methylated silica glass (SiCOH) with three Si atoms for every two methyl groups (simulation cell Si27C18O45H54), reaction Si-O + H2O → Si-OH + H-O of one molecule with one Si-O bond, one 1.61 Å bond taken as typical, in a 145° Si–O–Si linkage with 4 O on the attacked Si and 2 Si on the leaving-group O, reactant state with the molecule nearby; r²SCAN+rVV10 (remark: the glass is a bond-switching model); Si···O separation of the attacked centre and the leaving atom 1.61 Å; d(Si–O) between the attacked atom and the O from the molecule 3.84 Å; separation between the incoming molecule's O and the transferred H 0.97 Å; distance between the leaving-group oxygen and the transferring hydrogen 4.14 Å